Simulation summary

Q: What does r2SCAN give for an O monovacancy neighboring a Ga-on-Al substitution in α-Al2O3 (in the q = 0 charge state) (remark: such values missed their lab check, which had only other elements)?
A: The initial-state Al 2p binding-energy shift from the perfect crystal (one atom 2.3 Å from the defect's centre, the lower in value of 2 sorts there) is 0.11 eV, the initial-state Al 2p binding-energy shift from the perfect crystal (one atom 2.3 Å from the defect's centre, the higher in value of 2 sorts there) is 0.27 eV, the initial-state Al 2p binding-energy shift from the perfect crystal (one atom 2.5 Å from the defect's centre) is 0.26 eV, the initial-state Al 2p binding-energy shift from the perfect crystal (one atom 3.3 Å from the defect's centre) is -0.37 eV and the initial-state Al 2p binding-energy shift from the perfect crystal (one atom 4.6 Å from the defect's centre) is -0.32 eV.